2nd intermediate of In-P scission in InP wet etching (etchant HBr, water solvent, cluster model In(OH)<sub>2</sub>(H<sub>2</sub>O)-PH<sub>2</sub>), 3 further explicit waters, etchant at 1 mol/L, its parts already together, a path on which the metal first binds the new group; at this point: with the bond whole and a new group other than water on the metal by B3LYP-D4/C-PCM → length of the In–P bond to the leaving group 2.767 Å, In–Br distance to the incoming group 2.590 Å, bond angle between the newly attached and departing groups 90 °